[DFT-HSE06] an As vacancy near the interface of pseudomorphic In0.5Ga0.5As on InP(001), 3.7 Å into the In0.5Ga0.5As from interface 1, at a site bonded to 2 Ga + 2 In (remark: one site in one model; one charge is only metastable; not converged with the cell's size; this method missed its lab check; includes rebonding): defect transition level above the valence band of In0.5Ga0.5As for charge 0 → -1, without lattice relaxation after the transition = 1.08 eV, relaxation energy after the vertical transition from charge 0 to -1 = 0.41 eV, defect transition level above the valence band of In0.5Ga0.5As for charge -1 → 0, without lattice relaxation after the transition = 0.40 eV, relaxation energy after the vertical transition from charge -1 to 0 = 0.28 eV, ΔQ between the relaxed geometries of charge states 0 and -1 = 8.0 amu^½ Å
[DFT-HSE06] a Ga vacancy near the interface of Al2O3 on As-terminated In0.5Ga0.5As(001), 8.3 Å into the In0.5Ga0.5As from interface 1, the upper As-terminated (001) face of In0.5Ga0.5As against Al2O3, at a site bonded to 4 As (remark: one site in one model; one charge is only metastable; the defect moves or rebonds away from this site; not converged with the cell's size; this method missed its lab check): defect transition level above the valence band of In0.5Ga0.5As for charge 0 → +1, without lattice relaxation after the transition = 0.40 eV, relaxation energy after the vertical transition from charge 0 to +1 = 0.48 eV, ΔQ between the relaxed geometries of charge states +1 and 0 = 6.1 amu^½ Å